First-principles data

Task: estimate the PBEsol ΔSCF on r2SCAN+rVV10 geometries result for a C atom (in C3H9Si; bonded to 3 H and Si; one of 3 alike) of the adsorbed product of the step O-H* + SiMe3(NMe2) → O-SiMe3* + HNMe2 on Si0.5Ge0.5(100), with OH on each dimer's Si and H on its Ge, on alternate sides of the row (coverage 0.82 per nm²) (remark: not checked against measurements; one random arrangement of the alloy; the product may have lower forms).
Answer: EB(C 1s) − EB(C 1s of C bonded to 3 H and one Si in SiMe3(NMe2) gas) -1.06 eV

Q: What does RPBE ΔSCF on r2SCAN+rVV10 geometries give for a C atom (in C12H11Mo; bonded to H, 2 C and Mo, and to Mo of the surface; C-C 1.43 to 1.45 Å, C-Mo 2.22 Å, C-surface Mo 2.35 Å) of reacted Mo(C6H6)2 (split into C12H11Mo (on Mo) and H (on Mo)) on bare Mo(110) (coverage 0.89 per nm²) (remark: not checked against measurements; other products may be lower)?
A: The core-level C 1s binding-energy shift (relative to C bonded to H, 2 C and Mo in gaseous Mo(C6H6)2, after adding the adsorbate-free surface's work function) is -0.76 eV.

Task: estimate the PBEsol ΔSCF on r2SCAN+rVV10 geometries result for a C atom (in C2H6B; bonded to 3 H and B; one of 2 alike) of reacted BMe3 (split into C2H6B (on Si) and CH3 (on Si)) on bare Si(100), with buckled dimers (p(2×2)) (coverage 0.85 per nm²) (remark: not checked against measurements; other products may be lower).
Answer: core-level C 1s binding-energy shift (relative to C bonded to 3 H and B in gaseous BMe3) -0.75 eV

Q: What does r2SCAN ΔSCF on r2SCAN+rVV10 geometries give for a C atom (in C2H7OSi; bonded to 3 H and Si; one of 2 alike) of the adsorbed product of the step O-SiMe2(NMe2)* + H2O → O-SiMe2(OH)* + HNMe2 (earlier: SiMe2(NMe2)2 binds at O-H and loses NMe2 as HNMe2) on amorphous SiO2 with 4.1 OH per nm² (coverage 0.69 per nm²) (remark: not checked against measurements; one small patch, and a learned potential made the glass; the surface is metastable, as it has a lower form; the product may have lower forms)?
A: The C 1s CLS (ref.: C bonded to 3 H and 1 Si in BDMADMS gas) is 0.36 eV, the initial-state C 1s CLS (ref.: C bonded to 3 H and Si in gas-phase BDMADMS) is 0.68 eV and the final-state screening contribution to the C 1s core-level shift vs C bound to 3 H and one Si in gaseous bis(dimethylamino)dimethylsilane is -0.32 eV.